DFT results

| Compound | Theory | Work of separation [J/m²] | Shortest distance across [Å] | Contact potential [eV] |
|---|---|---|---|---|
| Ti9Se2(010)/bcc W(100) stack, coincidence cell 2 | r2SCAN+rVV10 | 4.23 | 2.48 | -0.281 |